Calculated properties

Q: What does DD-PBE0 on HSE06 geometries give for gold incorporated on the zirconium sublattice (AuZr) in monoclinic zirconium dioxide in P2₁/c (charge 0, spin 1/2, about C1 symmetry, nucleus: Zr with 7 O at 2.05 to 2.29 Å, 2.12 Å from the atom with the most spin) (remark: this charge is never the stable one; the isotropic part is numerically unsure by about 3 MHz; the isotropic part lacks core polarization)?
A: The ⁹¹Zr isotropic hyperfine coupling constant is 11.4 MHz.